Within r2SCAN meta-GGA, HfNiAs$_2$ (P4/nmm, no. 129) is found to have a volume of 15.9 Å³/atom. Mg2ZrSc5Ru4 (I4/mmm) was studied in rMS-RPBEl, where its density of states within about 0.4 eV of the Fermi level equals 0.482 states/eV per atom. Within GGA-PBEsol, Cd substituting for Si (site 2 of 2) in 4H-SiC (P63mc) (1 in 16) (remark: doubtful: the moment doesn't fit the electron count, so bands are partly filled on this k-mesh) is found to have a net spin moment of the cell of 0.623 μB and a largest spin moment on one atom of 0.073 μB. A two-dimensional structure of VHfSe$_4$ (P2$_1$/m, no. 11) (1-layer-thick film) was studied in rVV10, where its density of states within about 0.2 eV of the Fermi level equals 0.386 states/eV per atom, its spin polarisation near the Fermi level equals 72.24 % and its largest spin moment on one atom equals 1.174 μB.